Task: estimate the DFT-HSE06 result for a neutral Si vacancy (site 3 of 4) in Ge5Si7 (P-4m2) (48-atom cell, Ge-rich) (remark: doubtful: it includes the strain energy of another functional's geometry).
Answer: formation energy E_f 3.59 eV

Q: What does rVV10 give for a neutral Hf vacancy defect (next to 2 S and 4 Se) in ordered Hf0.75Zr0.25S0.5Se1.5 (P1) (36-atom cell) (remark: doubtful: it relaxed to a cell whose proportions differ from the given one's by over 8%)?
A: The calculated largest energy gap near the Fermi level is 0.592 eV and the calculated E_LUMO − E_HOMO is 0.000 eV.

Q: What does MACE-MPA-0 (machine-learned potential) give for Ba2PbSrO4 (Cmmm)?
A: The ΘD (elastic) is 296.5 K.

Q: What does DFT-HSE06 give for a neutral Ba vacancy defect in monoclinic Ba2CoSi2O7 (24-atom cell)?
A: The average displacement of first-nearest-neighbor atoms away from the defect site is 0.168 angstrom and the max. displacement of host atoms is 0.302 angstrom.

Task: estimate the DFT-r2SCAN result for Mg3NbCo8 (P3m1).
Answer: electronic DOS in a window of about ±0.4 eV centered on the Fermi energy 0.848 states/eV per atom, degree of spin polarisation around EF -49.19 % and maximum site-projected spin moment 1.849 μB

Q: What does rev-vdW-DF2 give for Cu substituting for Mg (12-fold site) in Mg2Si (Pnma) (1 in 16)?
A: The electronic DOS in a window of about ±0.4 eV centered on the Fermi energy is 0.235 states/eV per atom.

Q: What does SG4 give for Ca2Ni2Ga3 (C2/m)?
A: The calculated band-gap energy is 0.00 eV.

Task: estimate the DFT-PBEsol result for GdRuSi (100) (P4/nmm) (6.3 Å film).
Answer: electronic DOS in a window of about ±0.2 eV centered on the Fermi energy 0.763 states/eV per atom, degree of spin polarisation around EF -9.04 % and maximum site-projected spin moment 6.820 μB

Task: estimate the DFT-r2SCAN result for NiCoAl5 (P4/mmm).
Answer: cell length a 4.010 angstrom, c lattice constant 6.109 angstrom, density 4.268 g/cc, average nearest-neighbor distance ⟨dNN⟩ 2.470 angstrom and average distance from Ni to its 12 nearest neighbors 2.718 angstrom

Task: estimate the DFT-r2SCAN result for a neutral In vacancy defect (site 1 of 3) in ordered Sc0.125In0.75Al0.125N (C2/m) (32-atom cell).
Answer: total spin magnetic moment of the cell 2.979 μB and maximum site-projected spin moment 0.411 μB

Task: estimate the DFT (LDA) result for Al-site Ge (site 3 of 4) in ordered AlP0.5As0.5 (R3) (1 in 16) (remark: doubtful).
Answer: total spin magnetic moment of the cell 0.001 μB and maximum site-projected spin moment 0.000 μB

In experiments on MgO (magnesia, Fm-3m), the density is 3.58 g/cm³.
Task: estimate the DFT-HSE06 result for magnesium monoxide (P63mc).
Answer: cell length a 3.246 angstrom, c lattice constant 10.40 angstrom, density 2.821 g/cc, average nearest-neighbor distance ⟨dNN⟩ 1.972 angstrom and shortest nearest-neighbor distance 1.970 angstrom

Task: estimate the DFT-PBEsol result for a neutral Al-on-Fe antisite (site 2 of 2) in Fe6AlGe (P-6m2) (24-atom cell).
Answer: electronic DOS in a window of about ±0.4 eV centered on the Fermi energy 0.872 states/eV per atom, degree of spin polarisation around EF -24.91 %, total spin magnetic moment of the cell 33.25 μB and maximum site-projected spin moment 2.115 μB

Q: What does DFT-r2SCAN give for Ag2CdGeSe2Te2 (P1)?
A: The V/N is 29.2 Å³/atom.

Q: What does DFT-HSE06 give for Cd substituting for Zn (site 2 of 3) in Y2AgZn4Al3 (C222) (1 in 12) (remark: doubtful)?
A: The electronic DOS in a window of about ±0.4 eV centered on the Fermi energy is 0.310 states/eV per atom.

Q: What does DFT (LDA) give for the (001) surface of Sr2Pt2Al3 (C2/m) (19.4 Å film) (remark: doubtful: it includes the strain energy of another functional's geometry)?
A: The specific surface energy is 1.25 J m⁻².

Task: estimate the DFT (LDA) result for Ta2NiRh3 (C2) (remark: doubtful: it includes the strain energy of another functional's geometry).
Answer: enthalpy of mixing ΔH_mix from the Immm end members TaRh2 and TaNi2 10.39 meV atom⁻¹

Task: estimate the DFT-HSE06 result for BaCaCdSb2 (Cmc21).
Answer: calculated largest energy gap near the Fermi level 0.800 eV and calculated E_LUMO − E_HOMO 0.800 eV

Q: What does DFT-HSE06 give for a neutral O interstitial in Ga6N5As (Cm) (24-atom cell, from the pure elements) (remark: doubtful: it includes the strain energy of another functional's geometry)?
A: The formation energy E_f is -0.17 eV.

Task: estimate the HSE06+D3 result for a two-dimensional (2D) nanosheet of La2PbI2 (R-3m) (1 layer).
Answer: calculated band-gap energy 0.62 eV

Task: estimate the DFT-r2SCAN result for Cu3SbSe4 (P-43m).
Answer: cell length a 5.658 angstrom

Task: estimate the optB88-vdW result for Pb-site Sb (site 2 of 3) in ordered PbS0.25Se0.75 (Imm2) (1 in 16) (remark: doubtful: it includes the strain energy of another functional's geometry).
Answer: substitution energy E_sub 1.32 eV

Task: estimate the DFT-PBEsol result for Ti4TaMn (C2/m).
Answer: V/N 15.4 Å³/atom

Q: What does DFT-HSE06 give for a neutral Sn-on-Pd antisite in PdNi2Sn4 (R-3m) (28-atom cell, from the pure elements) (remark: doubtful: it includes the strain energy of another functional's geometry)?
A: The formation energy E_f is 1.59 eV.